Crystal & Space group & Case & Method & Remark & Shortest Ti–N bond length at peak stress among bonds present in the unstrained crystal [angstrom] & max. Ti-N interatomic distance at max. stress (zero-strain neighbor list) [angstrom] \\
\hline
cubic NTi & Fm-3m, cubic & pure shear stress on the (111) plane in the [11-2] direction & r2SCAN & past the first instability in r2SCAN & 1.89 & 2.49 \\